Calculated properties

non-crystalline InGaZnO4 formed by cooling at 270 kelvin per picosecond, Zn atom (neighbours O at 1.90, 1.97 and 2.10 Å; H at 1.62 Å; nearest metal Zn at 2.83 Å; 1.62 Å from the defect) at an O vacancy holding two H (charge 0; as two H on metals; the missing O was bonded to 3 Zn; nearest metals Zn at 1.6 Å, Zn at 2.1 Å, Zn at 2.3 Å, Zn at 3.1 Å and In at 3.7 Å) by HSE06 on r²SCAN geometries (remark: such values missed their lab check; a learned potential made the glass) → ⁶⁷Zn C_Q 20.5 MHz, electric field gradient asymmetry parameter 0.26